Computed values

In experiments on MoCl3 (C2/m), the formation enthalpy is -403.3 kJ/mol (α, 298.15 K). According to r2SCAN+U+rVV10, α-MoCl$_3$ (space group C2/m, monoclinic) has a ΔE$_f$ of -1.3 eV atom⁻¹.

According to r2SCAN, SrPd$_2$Pb$_2$ (space group C2/m, monoclinic) has a ΔE$_f$ of -0.6 eV atom⁻¹.

At the r2SCAN level, NaSr$_2$Ni$_3$ (space group P6$_3$/mmc, hexagonal) shows a ΔE$_f$ of 0.0 eV atom⁻¹.

According to r2SCAN+rVV10, NaC4 (space group P-3m1) has a ΔE$_f$ of 0.0 eV atom⁻¹.

At the r2SCAN+U level, CsCuMnF$_6$ (space group C2/c, monoclinic) shows a ΔE$_f$ of -2.6 eV atom⁻¹.

Measurements on LiBF4 (P3121) find a formation enthalpy of -1838.4 kJ/mol (298 K). According to r2SCAN0, LiBF$_4$ (space group I-42m, tetragonal) has a ΔE$_f$ of -3.2 eV atom⁻¹.

According to r2SCAN, La$_2$RuOsGe$_2$ (space group P-4m2, tetragonal) has a ΔE$_f$ of -0.6 eV atom⁻¹.

At the r2SCAN level, BiPdSe (space group P2$_1$3, cubic) shows a ΔE$_f$ of -0.4 eV atom⁻¹.

At the r2SCAN level, Nb$_2$MnB$_6$ (space group P6/mmm, hexagonal) shows a ΔE$_f$ of -0.6 eV atom⁻¹.

At the HSEsol level, Cs$_2$PdCl$_4$ (space group I4/mmm, tetragonal) shows a ΔE$_f$ of -1.6 eV atom⁻¹.

According to r2SCAN+rVV10, defect chalcopyrite CdIn$_2$Te$_4$ has a ΔE$_f$ of -0.5 eV atom⁻¹.

At the r2SCAN+rVV10 level, Li$_2$Mn(OH)$_6$ (space group P-3, trigonal) shows a ΔE$_f$ of -1.5 eV atom⁻¹.

According to r2SCAN, Na$_3$AsS$_3$ (space group P2$_1$3, cubic) has a ΔE$_f$ of -1.0 eV atom⁻¹.

At the r2SCAN level, V2Co3NiSi2 (space group Pn-3m) shows a ΔE$_f$ of -0.4 eV atom⁻¹.

At the r2SCAN+rVV10 level, KSmS$_2$ (space group R-3m, rhombohedral) shows a ΔE$_f$ of -2.2 eV atom⁻¹.

At the r2SCAN level, LiCuMnSe$_2$ (space group P2/m, monoclinic) shows a ΔE$_f$ of -0.8 eV atom⁻¹.